Calculated properties

BLYP run on MgSn2(100) slab (space group C2/m), t_film = 9.5 Å finished: calculated band-gap energy = 0.00 eV
PET-OMat-S (machine-learned potential) run on Ni2Sn (space group P6_3/mmc), Al_Ni (11-fold site), on 1 of 24 sublattice sites finished: ΔE_sub = 0.83 eV
SevenNet-l3i5 (machine-learned potential) run on ordered In0.6Al0.4As0.8Sb0.2 (space group C2), Zn_Al (next to 4 As), on 1 of 6 sublattice sites finished: ΔE_sub = 0.36 eV
r2SCAN+rVV10 run on CaH2PbO2Br2(010) slab (space group Cm), t_film = 5.8 Å finished: E_vac − E_VBM = 6.66 eV
r2SCAN+D3(BJ) run on TaMo2Se6 (space group Cm) finished: N(E) within ~0.2 eV of E_F = 0.363 states/eV per atom
PET-MAD-S 1.6 (machine-learned potential) run on TaNbWRu (space group F-43m) finished: atomic volume = 16.3 Å³/atom
PBEsol run on SrGeF6 (space group R-3) finished: calculated largest E_g near the Fermi energy = 6.320 eV, calculated gap between the highest occupied and lowest unoccupied levels = 6.320 eV
r2SCAN+D3(BJ)-ATM run on ordered Y3Sc0.5Ga0.5N4 (space group R-3m), neutral V_N (site 4 of 4), 48-atom cell, chemical potentials of the pure elements finished: formation energy = 3.95 eV
MS0 run on ZnIn2SnSb4 (space group I-42m) (remark: doubtful: it includes the strain energy of another functional's geometry) finished: formation energy = -0.08 eV/atom
LDA run on CaMg3O4 (space group Pmmm), neutral O interstitial, 32-atom cell, from the pure elements (remark: doubtful: it includes the strain energy of another functional's geometry) finished: formation energy = 0.07 eV
PBEsol run on BaAuO2 (space group P63/mmc) (remark: doubtful: a missing or small moment may come from starting with too little spin, or none) finished: N(E) within ~0.2 eV of E_F = 1.495 states/eV per atom
PBEsol run on Y2VAsO8 (space group I-4m2) finished: atomic volume = 13.1 Å³/atom